Calculated properties

At the r²SCAN+rVV10 level, K2S4Sn (space group C2/m) shows a number of electrons in occupied 3p states per K atom of 6.0, a VBM-referenced center of mass of the occupied K 3p partial DOS of -13.37 eV, a number of electrons in occupied 5s states per Sn atom of 1.2, a VBM-referenced center of mass of the occupied Sn 5s partial DOS of -8.50 eV, a number of electrons in occupied 5p states per Sn atom of 2.0 and a number of electrons in occupied 3p states per S atom of 4.7. According to r2SCAN, O7Rh2Sr3 (space group I4/mmm) has a formation energy per atom of -2.03 eV atom⁻¹. At the r2SCAN level, AlIn3Nb12 (space group Pmmm) shows an ε″ (interband, 0.5 eV) of 122, an ε″ (interband, 0.75 eV) of 53, an ε″ (interband, 1 eV) of 28, an ε″ (interband, 1.25 eV) of 31, an ε″ (interband, 1.5 eV) of 31 and an ε″ (interband, 2 eV) of 26. According to r2SCAN, Ba2AgAl3Sn4 (space group P-4m2) has a number of electrons in occupied 5p states per Ba atom of 6.0, a Ba 5p-band center vs. EF (occupied states) of -14.24 eV, a number of electrons in occupied 4d states per Ag atom of 9.8, an Ag 4d-band center vs. EF (occupied states) of -5.00 eV, a number of electrons in occupied 3p states per Al atom of 2.2 and an Al 3p-band center vs. EF (occupied states) of -3.84 eV. At the r²SCAN+rVV10 level, BaH4Na2 (space group Cmcm) shows a me* (DOS) of 1.3 m0, a conduction band effective density of states Nc at 300 K of 3.6e+19 cm⁻³, an energy difference between the first and second conduction bands of 0.00 eV, a valence-band hole effective mass of 2.1 m0, a m*_DOS,h of 4.5 m0 and an effective density of states in the valence band at 300 K of 2.4e+20 cm⁻³. According to r2SCAN, As3La2NiPd4 (space group P-4m2) has a mean atoms-in-molecules (AIM) charge on La of 1.63 e, a mean atoms-in-molecules (AIM) charge on Ni of -0.01 e, a mean atoms-in-molecules (AIM) charge on Pd of -0.48 e and a mean atoms-in-molecules (AIM) charge on As of -0.45 e. According to r2SCAN, Ni2RhTe4 (space group Imma) has a main component Vzz of the EFG tensor at Rh of -3.33 ×10²¹ V/m² and an EFG asymmetry (Rh) of 0.08. At the r²SCAN+U shifted to the HSE06 gap level, CK3NiO7P (space group Pmmn) shows a long-wavelength refractive index of 1.61, an ion-clamped dielectric constant of 2.58, a real refractive index (589 nm) of 1.62, a birefringence Δn at long wavelengths of 0.073, a birefringence at 589 nm of 0.076 and an Abbe's number of 63.